Calculated properties

Cd2SSe (P-4m2), neutral Se-on-Cd antisite, 32-atom cell by PBE0@PBE -> calculated maximum gap around the Fermi energy 2.131 eV, calculated E_gap (HOMO-LUMO) 2.131 eV